First-principles data

Task: estimate the HSE06-D3(BJ)//r²SCAN+rVV10 with a ωB97M-V cluster correction result for the reaction Si-H* + Ir(acac)3 → Si-Ir(acac)2* + Hacac (ligand exchange on a hydrogen-ended surface) on H-covered Si(100)-(2×1) at 1 ML (one H per dimer atom) (1.18 nm² surface cell) (remark: not checked against measurements; a structure isn't fully relaxed).
Answer: E_ads of the unreacted molecule (negative = bound) -0.81 eV, energy of reaction between isolated reactants and isolated products 0.59 eV and energy change from separated reactants to products still adsorbed on the surface -0.41 eV